formula, space group, case, method, remark, result
Au3Zn, Cmce, "r2SCAN structure, axes c < b < a", DFT (r2SCAN), -, ⟨vF⟩ 9.71 ×10⁵ m/s
first transition state in the aqueous cleavage of the Si-O bond of Si(OH)3-OH by HF2⁻, -, "3 further explicit waters, etchant at 1 mol/L, associative path; at this point: Si-F forms and H transfer", B3LYP-D4/C-PCM, -, "interatomic distance r(Si-O) for the bond to the departing group 1.656 Å; imaginary frequency magnitude 186 cm^-1; r(Si–F, forming) 2.177 Å; ∠(forming bond, bond to LG) 85 deg"
α-Al2O3, -, "complex formed by N incorporated on the O sublattice and interstitial H (N_{O}–H_{i}), charge -1, spin 1/2, about C1 symmetry, nucleus: O with 4 Al at 1.86 to 1.97 Å and 1 H at 2.02 Å, 2.02 Å from the atom with the most spin", r²SCAN on HSE06 geometries, this charge is never the stable one; in a test radical the isotropic part was over 25% off the all-electron value, ¹⁷O A_iso -44.1 MHz; anisotropic part b of the ¹⁷O hyperfine interaction (A∥ = a_iso + 2b) -9.66 MHz
an O vacancy with added 2 F near the interface of amorphous HfO2 on amorphous In2O3, -, 5.4 Å into the amorphous HfO2 from interface 1, hybrid DFT (HSE06), one site in one model; not checked against measurements, "Eb relative to 2 free F atoms (positive if bound), at fixed charge q = 0 11.70 eV"
monoclinic HfO2, P21/c, "N on O's site next to interstitial H, on the O site with 3 Hf neighbours at a mean 2.08 Å, net spin 1 μB at charge +1 and 0 μB at charge 0", HSE06 + one-dimensional multiphonon theory, "one charge is never the lowest (negative U); the host also self-traps holes; other routes probably dominate; such values missed their lab check badly, and real capture can be far faster", "σp (direct multiphonon, 300 K, q = 0) 3.3e-17 cm²; σp (direct multiphonon, 150 K, q = 0) 5.2e-17 cm²; σp (direct multiphonon, 450 K, q = 0) 2.4e-17 cm²; hole trapping coefficient at 300 K via direct multiphonon emission, trap charge state 0 prior to capture 2.2e-10 cm³/s; apparent activation energy Eσ for hole capture at charge 0, from the cross-section near 300 K -0.02 eV"
step in which adsorbed Al(CH3)2Cl and adsorbed TiI4 react to give adsorbed Al(CH3)2ClI and adsorbed TiI3 on Al-terminated Al3Ti(110), -, -, harmonic transition-state theory on rev-vdW-DF2, "this method missed its lab check on barriers; close to its periodic image, so may depend on the cell's size; only an estimate, as no saddle converged", "log10 kb (s⁻¹ per site, unit coverages) at 300 °C 9.1"
P substituting for Sc at the Σ11 (113)[1-10] symmetric tilt grain boundary in L12 Al3Sc, -, number of solute atoms per unit GB area = 0.9 nm⁻², RPBE, not checked against measurements, "E_seg (best site, relative to the matching site in bulk Al3Sc, negative if bound) -1.28 eV"
In2O3 in the amorphous phase, -, "In atom (neighbours O at 2.10, 2.15, 2.20, 2.21, 2.22 and 2.23 Å; nearest metal In at 3.20 Å; 2.76 Å from the defect) at interstitial H (charge +1; as a hydroxyl; nearest metals In at 2.5 Å, In at 2.5 Å, In at 2.6 Å, In at 2.7 Å and In at 2.8 Å)", r²SCAN ΔSCF, "not checked against measurements; a learned potential made the glass; without the cell's charged background, about 0.2 eV higher per unit of positive charge", "EB(In 3d) − ⟨EB(In 3d, defect-free film)⟩ -0.13 eV"
thin melt-and-quench SiOCH overlayer on the (110) surface of CsCl-type RuAl, -, "57 atoms/nm² layer, averaged over 2 samples, 101 Å² surface cell", PBEsol + Boltzmann transport, the same calculation in r2SCAN missed its lab check on pure metals; a learned potential made the layer, "diffusivity of surface scattering, 1 - p (0 if perfectly specular) 0.664; thickness-normalized surface resistivity contribution, Δρ·t per surface, thick film, current-direction average 7.22 μΩ cm nm; (ρ_film − ρ0)·t/2 for a thick film with two identical surfaces, j ∥ [001] 3.52 μΩ cm nm; (ρ_film − ρ0)·t/2 for a thick film with two identical surfaces, j ∥ [1-10] 10.92 μΩ cm nm"
H2O on Al/Ni-terminated NiAl(110), -, -, r²SCAN+rVV10//rev-vdW-DF2, the same calculation in rev-vdW-DF2 missed its lab check, "adsorption energy, with more negative values meaning stronger binding -0.64 eV"
amorphous InGaZnO4 generated with a cooling rate of 270 K/ps, -, "In atom (with a share of the trapped electrons; neighbours O at 2.16, 2.19 and 2.19 Å; nearest metal In at 2.85 Å; 2.6 Å from the defect) at interstitial H (charge -1; as a hydroxyl; nearest metals Ga at 2.2 Å, In at 2.6 Å, In at 2.6 Å, Zn at 2.9 Å and In at 3.4 Å)", r²SCAN ΔSCF, "not checked against measurements; a learned potential made the glass; it may ionize in a larger cell; metals trap two of the electrons, and in HSE06 such forms are almost never as stable as charge +1; without the cell's charged background, about 0.2 eV higher per unit of positive charge", "EB(In 3d) − ⟨EB(In 3d, defect-free film)⟩ 0.08 eV"
gas-phase dissociation tBuNHNH2 → (CH3)3CNNH2 + H, -, parent molecule: tert-butylhydrazine, PBE0-D3(BJ)//ωB97X-D3(BJ), not checked against measurements, D_0 3.20 eV
"amorphous mixed oxide of indium, gallium and zinc in the atomic proportions 4:2:3", -, "In atom (neighbours O at 2.08, 2.12, 2.12, 2.18 and 2.22 Å; nearest metal In at 3.21 Å; 4.5 Å from the defect) at an O vacancy (charge +1; the missing O was bonded to 3 In; nearest metals In at 2.1 Å, In at 2.1 Å, In at 2.5 Å, Zn at 2.9 Å and In at 3.3 Å)", DFT (r2SCAN), a learned potential made the glass; it may ionize in a larger cell; this form is never the stable one in HSE06, spin-up minus spin-down s-electron count in the atomic PAW sphere 0.007 electrons; p component of the local spin magnetization in the PAW sphere 0.000 electrons; atomic d spin population ρd within the PAW radius 0.000 electrons
bare (101) surface of anatase TiO2, -, "ordered monolayer of the thiol C11H24OS (R-SH → RS* + H*, R = 11-hydroxyundecyl, H* on a surface anion)", r²SCAN+rVV10 on rev-vdW-DF2 geometries, "not checked against measurements; a small difference, which magnifies errors; at one density or more, protons moved, so the layer isn't quite the equation's product", differential reaction energy per molecule from 2.58 to 3.45 molecules/nm² (negative = favorable) -1.5 eV; differential reaction energy per molecule from 3.45 to 5.17 molecules/nm² (negative = favorable) -2.1 eV
TiN, Fm-3m, "free-standing 1.8 nm thick (110) film, 12 atomic layers, 300 K, current along [001]", RPBE on rescaled r²SCAN geometries, not checked against measurements; functionals differ widely on its moments, ballistic-limit G/W (chemical potential shift Δμ = -0.2 eV) 20.8 G₀/nm; ballistic-limit G/W (chemical potential shift Δμ = -0.1 eV) 21.7 G₀/nm; ballistic-limit G/W (chemical potential shift Δμ = +0.1 eV) 23.3 G₀/nm; ballistic-limit G/W (chemical potential shift Δμ = +0.2 eV) 23.8 G₀/nm
Y/V co-doped tetragonal ZrO2 (P42/nmc) with 3.12% Y and 3.12% V on the cation sites, -, "σ = 0, single SQS configuration, Zr30YVO64", DFT (PBEsol), not checked against measurements, shortest axis of the pseudocubic unit cell 5.075 Å; length of the middle pseudocubic axis 5.082 Å; largest pseudocubic lattice parameter 5.174 Å
4H-SiC, -, "Sn incorporated on the C sublattice (Sn_{C}), 4H polytype, hexagonal C site, neutral charge state, defect concentration 1 × 10²⁰ cm⁻³, T = 300 K, within the RTA", r²SCAN + T-matrix and Boltzmann transport, this method missed its lab check, upper cutoff frequency for 50% of the cumulative phonon thermal conductivity 2.6 THz; phonon mean free path Λ corresponding to a normalized cumulative thermal conductivity of 50% 810 nm
diamond cubic Si, Fd-3m, "interstitial Y, charge 0, spin 3/2, about Td symmetry, nucleus: Si with 4 Si at 2.35 Å, 9.73 Å from the atom with the most spin, mean of 12 alike", r²SCAN on HSE06 geometries, the ground state is unsure; probably depends on the cell's size, spin density integrated over the atom's Voronoi cell 0.004 electrons
gaseous BF, -, name: boron monofluoride, PBE0-D3(BJ)//ωB97X-D3(BJ), -, vertical ionisation energy (VIE) 10.94 eV; adiabatic IP 10.85 eV
the gas-phase reaction Hf(CH3O)3Cp + SiH3NHSiH3 → Hf(N(SiH3)2)(CH3O)2Cp + CH3OH, -, second reactant: a molecular model of an imide bridge; surface modeled: silicon nitride, transition-state theory with Eckart tunneling on r²SCAN-D4//ωB97X-D3(BJ), not checked against measurements, decadic logarithm of the reaction rate constant in cm³ per molecule per second at 100 °C in the high-pressure limit -20.2; decadic logarithm of the reaction rate constant in cm³ per molecule per second at 200 °C in the high-pressure limit -19.5; decadic logarithm of the reaction rate constant in cm³ per molecule per second at 300 °C in the high-pressure limit -19.0; decadic logarithm of the reaction rate constant in cm³ per molecule per second at 400 °C in the high-pressure limit -18.6
additional potassium atom in the amorphous Ta36Si14N50 matrix, -, "initial guess: largest voids, structure relaxed, mean across sites", RPBE on r²SCAN geometries, the same calculation in r2SCAN missed its lab check; a learned potential made the glass; the glass settled further at some sites; single hops understate the barrier to diffusion, energy barrier of the most facile single hop 2.09 eV; solution energy at the transition state of the lowest-barrier hop (bulk K reference) 3.71 eV
Ru, P63/mmc, "N trapped at a vacancy, N next to 3 Ru", DFT (r2SCAN), not checked against measurements, "vacancy trapping energy of interstitial nitrogen neglecting zero-point energy (positive when trapping is favorable) 1.23 eV; binding energy Eb between the vacancy and the N interstitial (zero-point vibrations included, positive if binding is favourable) 1.24 eV"
α-quartz SiO2, -, "complex formed by a vacancy on the O sublattice and interstitial H (V_{O}–H_{i}), ground-state configuration in each charge state", hybrid DFT (HSE06), not checked against measurements, "lowest eigenvalue of the elastic dipole tensor in charge state +1, with the Fermi level at the VBM (positive for lattice expansion) -5.4 eV; middle principal elastic dipole moment at charge +1, Fermi level at VBM (sign convention: positive expands the crystal) -2.1 eV; elastic dipole tensor, max. principal value (q = +1, EF at VBM, > 0 for expansion) 1.8 eV"
tetragonal PbZr0.5Ti0.5O3(001) thin film (space group P4mm) with aluminum (001) top and bottom electrodes shorted together, -, "17 cation planes thick, ending in PbO, ordered alloy, fcc Al strained to fit the film, abrupt single-domain model", PBEsol with a finer k-mesh on r²SCAN+rVV10 geometries, the same calculation in HSE06 missed its lab check; an electrode reconstructed, electron barrier Φe at the interface with negative bound polarization charge 0.98 eV; electron injection barrier at the electrode to which the polarization points 0.35 eV; hole injection barrier at the electrode from which the polarization points away 1.42 eV; p-type SBH (polarization into the interface) 2.05 eV
A-La2O3, -, "Sn incorporated on the La sublattice (Sn_{La}), ground-state configuration in each charge state", DD-r²SCAN, not checked against measurements, "transition level (+1/-1) above Ev 3.49 eV; rate of change with pressure of ET − EV for the (+1/-1) level 13 meV/GPa; pressure coefficient of the (+1/-1) transition level relative to the conduction band, as depth below the CBM -10 meV/GPa"
a-In-Zn-O (cation ratio In:Zn = 1:2), -, "Zn atom (bonded to 3 O; 3.28 Å from the defect) at interstitial H (charge +1; as a hydroxyl; nearest metals Zn at 2.3 Å, In at 2.6 Å, In at 2.8 Å, In at 2.9 Å and Zn at 3.2 Å)", DFT (r2SCAN), "not checked against measurements; a learned potential made the glass; without the cell's charged background, about 0.2 eV higher per unit of positive charge; with the core hole its sign may differ", initial-state Zn 1s core-level binding energy shift relative to the Zn average in the defect-free film 0.69 eV; initial-state Zn 1s core-level binding energy shift relative to the same atom in the defect-free structure 0.29 eV
gas-phase DEA reaction MoH4 + e⁻ → MoH3 + H⁻, -, -, PBE0-D3(BJ)//ωB97X-D3(BJ), not checked against measurements, reaction threshold energy from thermochemistry at 0 K 1.77 eV
a-Si3N4 surface bearing 4.3 NH2 groups and 4.3 NH groups per nm², -, "reaction [C3H4F3S]* + MoCl5 → Cl* + [C3H4F3S]MoCl4 at a full inhibitor layer of CF3C2H4SH (bound by CF3C2H4SH + NH2* → C3H4SF3* + NH3; 3.4 per nm²), less one molecule per cell,, 1.16 nm² supercell, gas pressure 10 Pa", transition-state theory on rev-vdW-DF2//r²SCAN+rVV10, not checked against measurements; its edge-sharing tetrahedra may be unusually reactive; one patch of a glass that a learned potential made; the reference layer relaxed to a lower form; the slab has a lower form; with estimated vibrations, "log10 of the net rate per site in s⁻¹ at 250 °C, for this reaction in the absence of competing ones -3.4; log10 of the net rate per site in s⁻¹ at 400 °C, for this reaction in the absence of competing ones -2.9; log10 of the net rate per site in s⁻¹ at 550 °C, for this reaction in the absence of competing ones -2.6"
gaseous SbO2Cl, -, name: chlorodioxoantimony, ωB97M-V without VV10//ωB97X-D3(BJ), not checked against measurements, electronic contribution to the mean static polarizability 8.65 Å^3
the product complex of the gas-phase protolysis Rh(Me-amd)(CO)2 + HI → RhI(CO)2 + HMe-amd, -, "singlet; HMe-amd: N,N'-dimethylacetamidine, Me-amd: N,N'-dimethylacetamidinate", PBE0-D3(BJ)//ωB97X-D3(BJ), not checked against measurements, "H(298 K) − ΣH(free reactants, 298 K) -170.9 kJ mol⁻¹"
Rh, Fm-3m, "interstitial Rh, in an open site, not as a dumbbell, lowest such form found", DFT (r2SCAN), -, defect relaxation volume (108-site supercell) 27.7 Å^3; ΔSf^vib (vibrational formation entropy) 12.9 k_B; Bader charge of the Rh interstitial 0.00 e
clean Ir(111), -, "C atom (bonded to 3 H and C) of intact adsorbed Pt(MeCp)Me3, coverage = 0.98/nm2", PBEsol ΔSCF on r²SCAN+rVV10 geometries, "its lab check passed, but had no case like this", "C 1s core-level binding energy (CLBE, Fermi-level reference, aligned to one measured peak) 284.58 eV"